- AuCu8 (I4/mmm), (101) surface, 9.9 Å film: PET-OMAD-S (machine-learned potential) E_surf 1.78 J/m2
- Sc3Pt2Al (Immm), (100) surface, 3.5 Å film: HISS+SOC (remark: doubtful: it includes the strain energy of another functional's geometry) E_surf 1.42 J/m2